Calculations on RbLaTe₄ (rubidium lanthanum telluride) (No. 125) with r²SCAN yield a volume per atom of 38 Å³/atom. With r²SCAN, we obtain for K₂AgF₆ (potassium silver fluoride) (No. 139) a crystal density of 3.52 g/cm3, a decomposition energy (negative if stable) of 14 meV per atom and an E_coh per atom of 3.09 eV per atom. Calculations on Mg₂Ti₂C (magnesium titanium carbide) (No. 166) (without spin polarization) with r²SCAN yield a volume per atom of 17 Å³/atom. Calculations on La₂CrVO₆ (lanthanum chromium vanadium oxide) (No. 12) with r2SCAN+U yield a volume per atom of 12 Å³/atom. With r2SCAN+rVV10, we obtain for TbIn₄Te₅ (terbium indium telluride) (No. 166) a volume per atom of 31 Å³/atom. With HSE06, we obtain for CuZn₂InS₄ (copper zinc indium sulfide) (No. 31) a volume per atom of 21 Å³/atom. With PBEsol, we obtain for η-Ni₃Ti (No. 194) a magnetic moment per atom of 0.0 μ_B/atom. With PET-MAD corrected by r2SCAN, we obtain for zircon-type scandium vanadate (temperature: 1200) a difference between the highest and lowest linear thermal expansion coefficients along the crystallographic axes over 300–1200 K, from molecular dynamics with a DFT-corrected machine-learning potential of 7.4 ppm/K and a magnitude of the mean linear thermal expansion coefficient from 300 to 1200 K of 8.6 ppm/K.